First-principles data

1. Ga4Pt3Sr (P4/mmm), Ni at the Pt position (5-fold site), doped with 16.7% nickel: HISS average DOS within approximately ±0.4 eV of the Fermi level 0.349 states/eV per atom
2. Zn2AuTi (Fm-3m), neutral Au-on-Zn antisite defect, simulation box of 32 atoms: DFT-r2SCAN average DOS within approximately ±0.4 eV of the Fermi level 0.710 states/eV per atom
3. Cu2BiO4 (C2/c), Sn substituting for Bi, 1 in 4: DFT-PBEsol (remark: doubtful: it relaxed to a cell whose proportions differ from the given one's by over 8%) average DOS within approximately ±0.4 eV of the Fermi level 0.442 states/eV per atom, spin polarization P close to the Fermi level 11.64 %, total spin magnetic moment of the cell 2.612 μ_B, highest spin moment of any atom 0.283 μ_B
4. NiCrZnO4 (Imma), N at the O position (next to 1 Cr, 2 Ni and 1 Zn), 1/16 substitution: r2SCAN+rVV10 average DOS within approximately ±0.4 eV of the Fermi level 0.319 states/eV per atom, spin polarization P close to the Fermi level 99.24 %, total spin magnetic moment of the cell 15 μ_B, highest spin moment of any atom 2.345 μ_B